According to HSE, a N-for-S substitution in MgBeS<sub>2</sub> (I-42d) has a transition level above valence band (+2/+1) of 0.09 eV, a transition level below conduction band (+2/+1) of 4.09 eV, a transition level above valence band (+1/-1) of 1.01 eV and a transition level below conduction band (+1/-1) of 3.17 eV.
At the HSE level, a B-for-Si substitution complexed with an As-for-Si substitution in alpha-quartz SiO<sub>2</sub> shows a transition level above valence band (+1/0) of 0.72 eV and a transition level below conduction band (+1/0) of 7.06 eV.